At the DFT (PBEsol) level, the band of the O-H stretch of weakly hydrogen-bonded OH bonded to Si (the lower in wavenumber of 2 such; 2 modes per cell) at the reacting site before the step Mo(CO)6 → Mo(CO)5* + CO on α-cristobalite SiO2(101) with 4.9 single silanols per nm² (1.6 nm² cell) shows an average length of the bonds undergoing the stretching vibration of 0.985 Å.
At the DFT (PBEsol) level, the band of the bend of OH bonded to two Hf (the 2nd highest in wavenumber of 3 such; one mode per cell) at the reacting site after the step O-H* + HfBr4 → O-HfBr3* + HBr on hydroxylated monoclinic HfO2(-111), with 2.3 terminal OH and 2.3 bridging OH per nm² (1.3 nm² cell) (remark: not checked against measurements; the product may have lower forms) shows a per-cell infrared absorption intensity for light polarized normal to the surface of 11 km/mol.